First-principles data

V_O–H complex near the interface of Al2O3 with In-terminated InP(001), 0.1 Å into the amorphous Al2O3 from interface 1, the upper cation-terminated (001) face of InP against Al2O3 | r2SCAN (remark: one site in one model; includes a wider rearrangement of the stack; not checked against measurements) | H binding energy (positive if bound) relative to interstitial H 4.4 Å into amorphous Al2O3, Fermi level at the CBM of InP -0.51 eV